Calculated properties

ωB97X-D3(BJ) run on gaseous ScI2⁻, singlet, anion of: scandium diiodide finished: Sc-I distance (center to ligand) = 2.715 Å, I-Sc-I angle = 180 degrees
ωB97X-D3(BJ) run on exchange reaction ScCl₃(g) + SiH₂I₂(g) → ScCl₂I(g) + SiH₂ClI(g) finished: Sc-I distance (new bond in the first product) = 2.61 Å, Sc-I Mayer bond order (new bond in the first product) = 1.16, Hirshfeld charge on the Sc in the first product = 0.62 e, Si-Cl distance (new bond in the second product) = 2.04 Å, Si-Cl Mayer bond order (new bond in the second product) = 1.18, Hirshfeld charge on the Si in the second product = 0.30 e